First-principles data

## an extra Ni atom in amorphous AlN, charge +3, mean over cells' lowest sites
r2SCAN results
remark: this method missed its lab check; a learned potential made the glass; charge or spin leaves the guest in some cells
d_min(Ni–X), X = any neighbouring atom: 1.85 Å

## amorphous In-Ga-Zn oxide (In:Ga:Zn = 1:3:2), Zn atom (bonded to 5 O; 3.46 Å from the defect) at interstitial H (charge -1; as H on metal; nearest metals Ga at 1.6 Å, Zn at 2.3 Å, Zn at 2.4 Å, Ga at 2.7 Å and Zn at 3.1 Å)
r2SCAN results
remark: such values missed their lab check; a learned potential made the glass; usually not the lowest form at this charge
zinc-67 quadrupolar coupling C_Q: -18.7 MHz
quadrupolar asymmetry parameter ηQ: 0.87

## hydroxylated m-HfO2(-111) (terminal OH: 2.3 nm⁻², bridging OH: 2.3 nm⁻²) plus 0.8 nm⁻² HCl, recoil ejection of Cl from the surface, Cl knocked outward at 0° to the surface normal, no atom higher, 1 Cl-Hf bond to the substrate, 1.31 nm² supercell at 0 K
r2SCAN results
remark: not checked against measurements
frozen-geometry removal energy E_rem of neutral Cl: 5.50 eV

## H-capped diamond(111), each top C atom bonded to exactly one H, ordered monolayer of the alkene C12H7F17 (C-H* + R-CH=CH2 → C-CH2CH2R*, R = 1H,1H,2H,2H-perfluorodecyl), Γ = 3.65 molecules nm⁻², 2/cell
rev-vdW-DF2 results
number of gauche torsions along the tails, Ng: 0 per cell
average number of bonds formed with the substrate: 1 per molecule
mean bond length from the molecule's C to the surface's C: 1.59 Å

## 4H-silicon carbide [P6_3mc, no. 186], Mg-Ge pair (Mg_Si–Ge_Si), at the h site of Si and the k site of Si, spin moment 1 μB in charge state -1 and 0 μB in charge state -2
r2SCAN results
remark: the pair isn't bound at some charges; such values missed their lab check
Franck–Condon relaxation energy in charge state -1 after a vertical transition from charge state -2: 0.22 eV
Huang–Rhys factor on the q = -1 potential energy surface, starting from the q = -2 structure: 3.2
effective vibrational quantum ħΩ at charge -1 along the generalized coordinate Q between charge states -1 and -2: 52 meV
Franck–Condon relaxation energy in charge state -2 after a vertical transition from charge state -1: 0.32 eV
Huang–Rhys factor on the q = -2 potential energy surface, starting from the q = -1 structure: 4.4
effective vibrational quantum ħΩ at charge -2 along the generalized coordinate Q between charge states -1 and -2: 63 meV

## (001)-oriented SnF4 surface, reaction Sn* + 4 F* + 2 PEt3(g) → Sn vacancy + SnF4(PEt3)2(g) at a top Sn atom (originally bonded to 6 F), surface unit cell of 1.65 nm²
HSE06-D3(BJ)//r2SCAN+rVV10 results
remark: not checked against measurements
overall reaction energy per atom removed: 1.16 eV

## extra O atom at an interstitial site near the amorphous HfO2/amorphous InGaZnO4 interface, d = 3.8 Å from interface 1 into the a-HfO2, bonded to 3 Hf (charge +2), bonded to 1 Ga, 2 Hf and 1 In (charge -2)
HSE06 results
remark: one site in one model; the defect moves or rebonds away from this site; not converged with the cell's size; this method missed its lab check
effective electron correlation energy, U_eff, of the defect in charge state +1: -0.95 eV

## the sublimation Nb2(C3H9NSi)2(NMe2)6(s) → Nb2(C3H9NSi)2(NMe2)6(g) (C3H9NSi has SMILES C[Si](C)(C)[N-2]), molecular crystal, space group P-1, 6 formula units per primitive cell, hypothetical packing copied from the Ta analogue
PBE0-D4//rev-vdW-DF2 results
remark: the same calculation in rev-vdW-DF2 missed its lab check on differences between like compounds
sublimation energy excluding zero-point and thermal contributions: 112.0 kJ mol⁻¹
estimated sublimation enthalpy ΔH_sub at 298 K (static ΔE_sub − 2RT): 107.0 kJ mol⁻¹
D4 term of the sublimation energy excluding zero-point and thermal effects: 132.5 kJ mol⁻¹

## hydroxylated anatase-phase TiO2 (001), terminal OH site density 4.7 per nm², reaction O-Ti(OtBu)3* + H2O → O-Ti(OH)(OtBu)2* + tBuOH (co-reactant's ligand exchange; following O-H* + Ti(OtBu)4 → O-Ti(OtBu)3* + tBuOH; the grafted Ti is bonded to one O and one OH of the surface), surface cell area 1.28 nm²
HSE06-D3(BJ)//r2SCAN+rVV10 results
remark: r2SCAN+rVV10 missed its lab check on barriers; the path ends above the lowest product, and the step's own rise may be far lower
energetic span δE, max(Ej − Ei) with state j after state i, desorption included: 1.07 eV

## bare α-Al2O3(0001) treated so that O is replaced by 2 F (5.1 per nm²), recoil ejection of AlF from the surface, AlF (bridging ligands included) given a 16.07 eV kick normal to and out of the surface, 2 Al-O, 2 Al-F and 1 F-Al bonds to the surface, Al lying 1.70 Å below the top atom, 1.37 nm² lateral cell, 0 K, one MD run, desorbing fragment = kicked atoms with retained ligands, minus any that broke loose
r2SCAN molecular dynamics results
largest surface-ward force on the departing fragment: 10.49 eV/Å
fragment rise at F_max: 0.70 Å

## beta-gallium oxide [C2/m, no. 12], Pb atom occupying a Ga lattice site (Pb_Ga), octahedrally coordinated Ga site, q = +1, defect density 1e20 cm⁻³, without phonon-carrier scattering
PBEsol (partly with r2SCAN force constants) + T-matrix and Boltzmann transport results
remark: the same calculation in r2SCAN missed its lab check on dopants that give free carriers; the defect's scattering is probably a little low
average phonon-defect scattering rate at 1.5 THz due to force-constant changes only: 0.88 ns⁻¹
average phonon-defect scattering rate at 2 THz due to force-constant changes only: 4.1 ns⁻¹
average phonon-defect scattering rate at 3 THz due to force-constant changes only: 36 ns⁻¹
average phonon-defect scattering rate at 4 THz due to force-constant changes only: 40 ns⁻¹
average phonon-defect scattering rate at 6 THz due to force-constant changes only: 45 ns⁻¹

## amorphous In-Ga-Zn-O (In:Ga:Zn = 1:1:2), Ga atom (bonded to 4 O and 1 H; to 5 O without the defect; 2.02 Å from the defect) at an O vacancy with one H 3.1 Å away (charge -1; as H on metal; the missing O was bonded to 1 In, 1 Ga and 2 Zn; the metals nearest to the vacant site are In at 1.7 Å, In at 2.1 Å, Zn at 2.2 Å, Ga at 2.7 Å and Zn at 3.2 Å)
r2SCAN results
remark: such values missed their lab check; a learned potential made the glass; metals trap two of the electrons, and in HSE06 such forms are almost never as stable as charge +1; includes a lasting rearrangement of the glass
NQCC C_Q for Ga-71: -28.6 MHz
quadrupolar asymmetry parameter ηQ: 0.89

## zinc-blende ZnS [F-43m], Al on Zn's site next to a vacancy of Zn, charge -1, Cs symmetry, local vibrational mode: the highest of 5 found about its light atoms, mainly a stretch of S-Al
r2SCAN results
remark: the defect has a further local mode, which wasn't calculated
harmonic frequency shift Δω for ³⁴S substituting for one ³²S at a distance of 2.21 Å from the defect's aluminum: -4.8 cm-1

## Pt2Al3 [P-3m1, no. 164], unsupported (10-10) film with a thickness of 0.8 nm, made, 7 atomic layers thick, Al-terminated top and bottom, current in the [0001] direction at 300 K
RPBE on rescaled r2SCAN geometries results
remark: not checked against measurements
ballistic conductance per width G/W at -0.2 eV relative to the Fermi level: 2.48 G₀/nm
ballistic conductance per width G/W at -0.1 eV relative to the Fermi level: 2.38 G₀/nm
ballistic conductance per width G/W at +0.1 eV relative to the Fermi level: 2.56 G₀/nm
ballistic conductance per width G/W at +0.2 eV relative to the Fermi level: 2.88 G₀/nm

## zinc-blende cadmium telluride [F-43m, no. 216], vacant Cd site (Va_Cd), total magnetic moment 1 μB for q = -1 and 0 μB for q = -2
HISS + one-dimensional multiphonon theory with HSE06 coupling results
remark: one charge is never the lowest (negative U); other routes probably dominate; such values missed their lab check badly, and real capture can be far faster
electron capture cross section by direct multiphonon emission at 300 K for the defect in charge state -1: 9.3e-24 cm²

## the aqueous cleavage of the Ti-O bond of Ti(OH)3-OSi(OH)3 (a cluster model of a silicate of Ti) by acid hydrolysis with H3O⁺, 3 further explicit waters, etchant at 1 mol/L, hydrolysis
r2SCAN-D4/SMD//B3LYP-D4 results
remark: this method missed its lab check; the metal has fewer neighbors than in many solids, so may react far more easily than its film; the metal may hold too few waters; ωB97M-V's barriers on metals are below measured ones; forms with a further bridge, which can be much lower, were left out
Δ‡G at 25 °C (greatest increase from the reactants or any preceding local minimum): 31.6 kJ mol⁻¹
log10(k_Eyring/s⁻¹) per bond at 25 °C with 1 mol/L etchant: 7.3

## MoSi2(s) formation via MoBr4(g) + 12 SiH2Cl2(g) → MoSi2(s) + 8 SiHCl3(g) + 2 SiBr2(g) + 8 H2(g)
optB88-vdW//rev-vdW-DF2 results
remark: this method missed its lab check, putting depositions too far uphill
ΔEel for the reaction: -0.97 eV
reaction free energy at 200 °C with each gas at 1 bar: -3.48 eV
reaction free energy at 300 °C with each gas at 1 bar: -3.93 eV
reaction free energy at 400 °C with each gas at 1 bar: -4.38 eV

## SiHCl2 adsorbed on Co/Si-terminated CoSi(100) precovered with 0.6 iPr-dad per nm², 1.56 nm² cell, iPr-dad: 1,4-diisopropyl-1,4-diazabutadiene
optB88-vdW//rev-vdW-DF2 results
remark: the same calculation in rev-vdW-DF2 missed its lab check on clean surfaces
formation energy referenced to gas-phase HCl, SiH4 and H2: -3.14 eV

## Si0.5Ge0.5(100)-(2×1), with one H on each dimer atom, C atom (in C2H2; bonded to H and C, and to Si of the surface) of reacted C2H2 (inserted into a surface Ge-Si bond), coverage 0.82 per nm²
PBEsol ΔSCF on r2SCAN+rVV10 geometries results
remark: not checked against measurements; one random arrangement of the alloy; other products may be lower; less sure, as electrons probably drifted into a level that the hole pulls down
C 1s XPS chemical shift vs. C bonded to both H and C in the free C2H2 molecule: -3.00 eV

## hydroxylated monoclinic ZrO2(-111) surface (4.5 bridging OH/nm²), Ta atom (in Cl4Ta; bonded to 4 Cl, and to 2 O of the surface) of the adsorbed product of the step O-H* + TaCl5 → O-TaCl4* + HCl, coverage = 0.75/nm2
r2SCAN ΔSCF on r2SCAN+rVV10 geometries results
remark: its lab check passed, but had no case like this; its calibration, in a metal, may not carry over; the product may have lower forms; less sure for a transition metal in a compound
Ta 4f7/2 BE (vs. E_vac of the adsorbate-free surface, one-point calibration to experiment): 31.00 eV

## non-crystalline Ga-Zn oxide of metal composition Ga:Zn = 2:1, Ga atom (neighbours O at 1.83, 1.85 and 1.95 Å; H at 1.52 Å; nearest metal Ga at 2.72 Å; 1.52 Å from the defect) at an O vacancy holding one H (charge -1; as H on metal; the missing O was bonded to 3 Ga; nearest metals Ga at 1.6 Å, Ga at 1.7 Å, Ga at 2.2 Å, Zn at 3.3 Å and Ga at 3.5 Å)
r2SCAN ΔSCF results
remark: not checked against measurements; a learned potential made the glass; metals trap two of the electrons; without the cell's charged background, about 0.2 eV higher per unit of positive charge
Ga 2p core-level binding energy shift relative to the Ga average in the defect-free film: -0.49 eV

## amorphous In-Ga-Zn-O (In:Ga:Zn = 5:1:6), Zn atom (neighbours O at 1.94, 1.99, 2.01 and 2.05 Å; nearest metal Zn at 2.72 Å), defect-free, melt-quenched sample 6
r2SCAN ΔSCF results
remark: not checked against measurements; a learned potential made the glass
Zn 2p core-level binding energy shift relative to the Zn average in the defect-free film: 0.11 eV

## amorphous In-Ga-Zn oxide (In:Ga:Zn = 3:1:1), O atom (of those within 4 Å) whose 1s level changes most at an O vacancy holding one H (charge +1)
HSE06 on r2SCAN geometries results
remark: such values missed their lab check; a learned potential made the glass; some sites include a lasting rearrangement of the glass
mean absolute ¹⁷O NQCC (C_Q) of 24 oxygen sites: 3.47 MHz
unsigned ¹⁷O QCC (C_Q), min. over 24 sites: 1.24 MHz
max abs(C_Q) of ¹⁷O over 24 sites: 5.77 MHz
standard deviation (1σ) of the magnitude of the ¹⁷O quadrupolar coupling constant C_Q over 24 sites: 1.39 MHz
mean abs(C_Q) of ¹⁷O bonded to 2 In and 2 Zn (5 sites): 3.18 MHz
average of abs(C_Q) for oxygen-17 over the 3 sites where it is bound to 3 In: 4.79 MHz

## amorphous Si3N4 with 4.3 NH2 and 4.3 NH per nm², etch step (*N)2(*NH)Si(NH2) + HF(g) + NH3(g) → (*N)2(*NH)SiF + NH3(g) + NH3(g) (HF replacing NH2, with NH3 as the proton's relay), at the Si that starts bonded to N at 1.71, N at 1.71, N at 1.81 and N at 1.85 Å, whose 1.71 Å bond breaks, 1.16 nm² cell
rev-vdW-DF2//r2SCAN+rVV10 results
remark: not checked against measurements; a proton is already shared or passed in the adsorbed state; one patch of a glass that a learned potential made; one site of one small amorphous model; the surface is metastable, as it has a lower form
total adsorption energy of the two co-adsorbed reactants (negative for exothermic adsorption): -1.61 eV

## pristine Pt(111), ordered monolayer of the phosphonic acid C12H27O3P (R-PO(OH)2 → RPO3H* + ½ H2, R = dodecyl), Γ = 4.28 molecules nm⁻², 2/cell
BEEF-vdW on rev-vdW-DF2 geometries results
remark: this kind of calculation missed its lab check; such changes were mostly too negative
ΔWF upon coating: -1.98 eV

## gas-phase dissociative ionization e⁻ + Nb(NMe2)5 → Nb(NMe2)4 + NMe2⁺ (rearranged) + 2 e⁻
B2GP-PLYP-D3(BJ)//ωB97X-D3(BJ) results
remark: not checked against measurements
thermodynamic threshold energy at 0 K: 8.08 eV

## gaseous ZnCl(hmds), name: (bis(trimethylsilyl)amido)chlorozinc
binary-encounter-Bethe (BEB) theory on G0W0 levels//ωB97X-D3(BJ) results
remark: not checked against measurements
total electron ionization cross section at 10 eV: 0.116 Å²
total electron ionization cross section at 12 eV: 0.966 Å²
total electron ionization cross section at 15 eV: 4.46 Å²
total electron ionization cross section at 20 eV: 12.4 Å²
total electron ionization cross section at 30 eV: 23.4 Å²
total electron ionization cross section at 50 eV: 32.0 Å²

## amorphous In-Ga-Zn-O (In:Ga:Zn = 2:1:3), O atom (bonded to 2 In and 2 Zn; 3.04 Å from the defect) at an O vacancy (charge 0; the missing O was bonded to 2 In and 2 Zn; nearest metals Zn at 1.4 Å, In at 1.8 Å, Zn at 1.9 Å, In at 2.5 Å and In at 3.5 Å)
HSE06 on r2SCAN geometries results
remark: such values missed their lab check; a learned potential made the glass
¹⁷O quadrupolar coupling constant C_Q: 3.36 MHz

## non-crystalline In-Zn oxide of metal composition In:Zn = 1:2, Zn atom (bonded to 5 O; 3.88 Å from the defect) at an O vacancy (charge 0; the missing O was bonded to 4 Zn; nearest metals Zn at 1.4 Å, Zn at 1.6 Å, Zn at 1.7 Å, Zn at 2.3 Å and Zn at 3.1 Å)
r2SCAN results
remark: such values missed their lab check; a learned potential made the glass
zinc-67 quadrupolar coupling C_Q: -10.6 MHz
quadrupolar asymmetry parameter ηQ: 0.83

## Ge(001)-(2×1):H surface (termination intact outside the sites involved), band of the antisymmetric Ge-H stretch of GeH3 bonded to Ge (4 modes per cell) at the reacting site after the step Ge2H6(g) → GeH3* + GeH3* (at the two atoms of one dimer (bare Ge and bare Ge)), 2.6 nm² supercell
r2SCAN+rVV10 results
remark: the product may have lower forms
mean bond length ⟨r⟩ of the stretching bonds: 1.530 Å
axial component of the bond's Cartesian interatomic force constant: 15.7 eV/Å²

## the reaction SiHF* → SiF* + H* on Si-terminated ZrSi2(021) (axes c < a < b)
optB88-vdW//rev-vdW-DF2 results
remark: not checked against measurements
reaction energy relative to isolated adsorbed species, without coadsorbate interactions: -0.52 eV

## wurtzite gallium nitride, Be atom occupying a Ga lattice site (Be_Ga), in the q = -1 charge state
r2SCAN + T-matrix results
remark: not checked against measurements; the defect's scattering is probably a little low; a charged defect's resonance can depend on the cell's size
lowest phonon scattering resonance frequency (sharp or broad) from phase-shift analysis: 7.8 THz